DFT results

Within r2SCAN, ordered Cd0.5Zn0.5S (R3m) (remark: doubtful: it includes the strain energy of another functional's geometry) is found to have an energy of formation of -0.85 eV/atom.

Within LDA, ordered In0.25Al0.75P (P-4m2) is found to have an energy of formation of -0.50 eV/atom.

Within PBEsol, β-SiC is found to have an energy of formation of -0.27 eV/atom. As measured, it has a formation enthalpy of -62.7 kJ/mol, or -0.325 eV/atom (3C, 298 K).

Al2GaP2Sb (P3m1) was studied in PBEsol, where its energy of formation equals -0.34 eV/atom.